First-principles data

DD-RSH-CAM gives an Au-for-Sc substitution (AuSc) in cubic Sc2O3 (at the 24d position, 6 × O at ⟨d⟩ = 2.12 Å) (remark: spin-orbit coupling matters here, and is left out; less sure for a partly filled d or f shell; the host's gap may be too wide) a (+/0) donor level above the valence band of 1.89 eV, a (+/0) donor level below the conduction band of 5.38 eV, a (0/-) acceptor level above the valence band of 3.75 eV, a (0/-) acceptor level below the conduction band of 3.53 eV, a (-/2-) double acceptor level above the valence band of 4.16 eV and a (-/2-) double acceptor level below the conduction band of 3.12 eV.